Calculated properties

Formula; Space group; Functional; Remark; E_f [eV/atom]
orthorhombic Hf₃NbC₂N₂; Pmm2; DFT-r2SCAN; -; -1.45
monoclinic Ag₅BiF₈; C2/m; DFT (LDA); doubtful: it includes the strain energy of another functional's geometry; -1.33
SrCa2LaRh; P4/mmm; MS-B86bl; -; -0.24
rhombohedral Pt₃Se₄S₄; R3; DFT-HSE06; -; -0.15
tetragonal Ba₄Si₃O₁₀; I4/mmm; MACE-MPA-0 (machine-learned potential); -; -2.65
Y3Au3Ag3AlGa2; Imm2; DFT-r2SCAN; -; -0.54
tetragonal Ru₄NiAu; P4/mmm; DFT-r2SCAN; -; 0.21
trigonal Ba₃ZrAl₂O₉; P3̄m1; MACE-MPA-0 (machine-learned potential); -; -2.88
trigonal Ba₂SrIn₂; P3̄m1; DFT (LDA); -; -0.36
rhombohedral PbHg₂ZnS₄; R3m; vdW-DF-cx; doubtful: it includes the strain energy of another functional's geometry; -0.37
orthorhombic Ca₂MgSe₃; Immm; PET-MAD-S 1.6 (machine-learned potential); -; -2.02
tetragonal Sc₃Zr; P4/mmm; PET-OMat-S (machine-learned potential); -; 0.04